## ZnSnS2 (space group P-6m2, hexagonal)
DFT-LDA results
formation energy: -0.48 eV/atom

## Cs2TaNbO6 (space group Pmm2, orthorhombic)
DFT-LDA results
remark: doubtful: it includes the strain energy of another functional's geometry
formation energy: -2.85 eV/atom

## CsSn4As3 (space group P4/mmm, tetragonal)
r²SCAN results
remark: doubtful: it includes the strain energy of another functional's geometry
formation energy: 0.00 eV/atom

## YAlB2N4 (space group R3m, rhombohedral)
PET-OMAD-S (machine-learned potential) results
formation energy: -0.74 eV/atom

## TaTiCrC (space group P-3m1, trigonal)
PET-OMat-S (machine-learned potential) results
formation energy: -0.20 eV/atom

## WMoS4 (space group Cc, monoclinic)
GGA-PBE results
remark: doubtful: it includes the strain energy of another functional's geometry
formation energy: -0.85 eV/atom

## wurtzite BeS
GGA-PBEsol results
formation energy: -1.09 eV/atom
expt.: BeS (F-43m): formation enthalpy = -233.9 kJ/mol (298 K)

## PbSiO3 (space group Pm-3m, cubic)
GGA-PBEsol results
formation energy: -1.88 eV/atom
expt.: PbSiO3 (phase not stated): formation enthalpy = -1145.7 kJ/mol, or -2.3749 eV/atom (298 K)

## CrFePt2Ni4 (space group Pmmm, orthorhombic)
DFT-LDA results
formation energy: -0.10 eV/atom

## Ru2Co3Ni3 (space group P-4m2, tetragonal)
DFT-LDA results
remark: doubtful: it includes the strain energy of another functional's geometry
formation energy: 0.15 eV/atom

## NaAg2BiTe4 (space group I-42m, tetragonal)
GGA-PBE results
remark: doubtful: it includes the strain energy of another functional's geometry
formation energy: -0.15 eV/atom

## Sc2GaAlN4 (space group Cm, monoclinic)
PET-OMat-S (machine-learned potential) results
formation energy: -1.23 eV/atom

## Co2Ge (space group Pnma, orthorhombic)
SCAN results
remark: doubtful: it includes the strain energy of another functional's geometry
formation energy: -0.10 eV/atom

## BaPbHf2O6 (space group P4/mmm, tetragonal)
PW91 results
formation energy: -3.06 eV/atom

## Pt3Zn3Al2 (space group R3m, rhombohedral)
GGA-PBEsol results
formation energy: -0.44 eV/atom

## As4SeS (space group Pc)
vdW-DF-cx results
formation energy: 0.04 eV/atom